Calculated properties

crystal; system; theory; remark; harmonic freq. (intensity-weighted avg.) [1/cm]; harmonic frequency with H replaced by D [1/cm]
hydroxylated (101) face of α-cristobalite SiO2 with 4.9 OH nm⁻² present as single silanols; band of the umbrella of CH3 bonded to Si (3 modes per cell) at the reacting site before the step O-SiMe3* + HfCl4 → O-HfCl3* + SiMe3Cl (earlier: SiMe3(NMe2) binds at O-H and loses NMe2 as HNMe2), 1.6 nm² cell; r2SCAN+rVV10; such values missed their lab check in r2SCAN+rVV10; 1272; 1013